At the DFT-r2SCAN level, Nb12MnAl3 [Pmmm, no. 47] shows a plasma frequency of 2.97 eV, a square root of the mean-square Fermi velocity of 2.46 ×10⁵ m/s, a resistivity–mean free path product (ρλ) of 15.5 ×10⁻¹⁶ Ω m², a minimum plasma energy ħω_p of 2.76 eV, an ωp,max of 3.27 eV and a ρ0λ along the best axis of 12.9 ×10⁻¹⁶ Ω m².

According to DFT-r2SCAN, YPd3Sn2 [P63/mmc, no. 194] has a plasma frequency of 4.97 eV, a square root of the mean-square Fermi velocity of 5.87 ×10⁵ m/s, a resistivity–mean free path product (ρλ) of 12.8 ×10⁻¹⁶ Ω m², a minimum plasma energy ħω_p of 4.66 eV, an ωp,max of 5.12 eV and a ρ0λ along the best axis of 12.5 ×10⁻¹⁶ Ω m².

According to DFT-r2SCAN, Sc2Si [Pnma, no. 62] has a plasma frequency of 1.78 eV, a square root of the mean-square Fermi velocity of 2.35 ×10⁵ m/s, a resistivity–mean free path product (ρλ) of 39.8 ×10⁻¹⁶ Ω m², a minimum plasma energy ħω_p of 1.26 eV, an ωp,max of 2.24 eV and a ρ0λ along the best axis of 27.8 ×10⁻¹⁶ Ω m².

At the DFT-r2SCAN level, Ba8NiAu3 [C222, no. 21] shows a plasma frequency of 2.03 eV, a square root of the mean-square Fermi velocity of 3.24 ×10⁵ m/s, a resistivity–mean free path product (ρλ) of 40.6 ×10⁻¹⁶ Ω m², a minimum plasma energy ħω_p of 1.97 eV, an ωp,max of 2.11 eV and a ρ0λ along the best axis of 39.8 ×10⁻¹⁶ Ω m².